Simulation summary

RPBE//rev-vdW-DF2 gives an adlayer of iPr-dad on Si-terminated CoSi2(111) (1.49 nm² cell, iPr-dad: 1,4-diisopropyl-1,4-diazabutadiene) (remark: not checked against measurements; a forced packing, past saturation) an E_ads per adsorbate at 2.7 nm⁻² (average, negative = bound) of 1.57 eV and an E_ads per adsorbate at 3.4 nm⁻² (average, negative = bound) of 4.45 eV.
RPBE//rev-vdW-DF2 predicts that the molybdenum (111) surface with adsorbed CH₃ (in-plane cell area 1.2 nm²) (remark: at best metastable in rev-vdW-DF2) has an E_ads per adsorbate at 11.6 nm⁻² (average, negative = bound) of -1.15 eV.
rev-vdW-DF2 predicts that 1,3-cyclohexadiene on Ru(101̄5) (1.35 nm² cell, chd: 1,3-cyclohexadiene) (remark: not checked against measurements) has an E_ads per adsorbate at 0.7 nm⁻² (average, negative = bound) of -3.05 eV, an E_ads per adsorbate at 1.5 nm⁻² (average, negative = bound) of -2.84 eV and an E_ads per adsorbate at 3.0 nm⁻² (average, negative = bound) of -2.49 eV.
optB88-vdW//rev-vdW-DF2 predicts that an adlayer of PF3 on Si-terminated IrSi(011) (axes b < a < c) (1.57 nm² cell) (remark: not checked against measurements) has an E_ads per adsorbate at 4.4 nm⁻² (average, negative = bound) of -1.15 eV and an E_ads per adsorbate at 5.1 nm⁻² (average, negative = bound) of -1.11 eV.
rev-vdW-DF2 predicts that NH₃ adlayer on the Si/Ti-terminated Ti₅Si₃(0001) surface (in-plane cell area 1.44 nm²) (remark: not checked against measurements; a forced packing, past saturation; the program warned about an electronic state) has an E_ads per adsorbate at 6.9 nm⁻² (average, negative = bound) of -0.78 eV.
optB88-vdW//rev-vdW-DF2 gives CO/NiSi₂(111) adlayer system with Si termination (in-plane cell area 1.15 nm²) (remark: not checked against measurements; at best metastable in rev-vdW-DF2) an E_ads per adsorbate at 7.8 nm⁻² (average, negative = bound) of -0.32 eV and an E_ads per adsorbate at 9.5 nm⁻² (average, negative = bound) of -0.34 eV.
r2SCAN+rVV10//rev-vdW-DF2 predicts that an adlayer of CO on Al/Rh-terminated RhAl(110) (1.01 nm² cell) (remark: not checked against measurements) has an E_ads per adsorbate at 1.0 nm⁻² (average, negative = bound) of -2.06 eV, an E_ads per adsorbate at 4.0 nm⁻² (average, negative = bound) of -2.04 eV, an E_ads per adsorbate at 5.9 nm⁻² (average, negative = bound) of -1.91 eV, an E_ads per adsorbate at 7.9 nm⁻² (average, negative = bound) of -1.74 eV, an E_ads per adsorbate at 9.9 nm⁻² (average, negative = bound) of -1.48 eV and an E_ads per adsorbate at 11.9 nm⁻² (average, negative = bound) of -1.31 eV.
optB88-vdW//rev-vdW-DF2 predicts that an adlayer of CH3 on Ir(211) (1.09 nm² cell) has an E_ads per adsorbate at 10.1 nm⁻² (average, negative = bound) of -2.04 eV and an E_ads per adsorbate at 11.0 nm⁻² (average, negative = bound) of -1.90 eV.
RPBE//rev-vdW-DF2 predicts that an adlayer of atomic Zn on Co(0001) (0.85 nm² cell) (remark: not checked against measurements) has an E_ads per adsorbate at 1.2 nm⁻² (average, negative = bound) of -0.96 eV, an E_ads per adsorbate at 11.8 nm⁻² (average, negative = bound) of -1.08 eV, an E_ads per adsorbate at 14.1 nm⁻² (average, negative = bound) of -1.09 eV, an E_ads per adsorbate at 16.5 nm⁻² (average, negative = bound) of -1.05 eV and an E_ads per adsorbate at 18.8 nm⁻² (average, negative = bound) of -1.05 eV.
RPBE//rev-vdW-DF2 predicts that NH₃ adlayer on the Al/Sc-terminated Al₃Sc(111) surface (in-plane cell area 1.16 nm²) (remark: not checked against measurements; at best metastable in rev-vdW-DF2; a forced packing, past saturation) has an E_ads per adsorbate at 6.0 nm⁻² (average, negative = bound) of -0.05 eV.
rev-vdW-DF2 gives atomic zinc overlayer on the nickel (111) surface (in-plane cell area 0.85 nm²) (remark: not checked against measurements) an E_ads per adsorbate at 1.2 nm⁻² (average, negative = bound) of -1.52 eV, an E_ads per adsorbate at 11.8 nm⁻² (average, negative = bound) of -1.66 eV, an E_ads per adsorbate at 14.2 nm⁻² (average, negative = bound) of -1.67 eV, an E_ads per adsorbate at 16.5 nm⁻² (average, negative = bound) of -1.63 eV and an E_ads per adsorbate at 18.9 nm⁻² (average, negative = bound) of -1.61 eV.
RPBE//rev-vdW-DF2 gives the platinum (111) surface with adsorbed NH₃ (in-plane cell area 1.29 nm²) an E_ads per adsorbate at 0.8 nm⁻² (average, negative = bound) of -0.62 eV, an E_ads per adsorbate at 3.1 nm⁻² (average, negative = bound) of -0.35 eV and an E_ads per adsorbate at 4.7 nm⁻² (average, negative = bound) of -0.14 eV.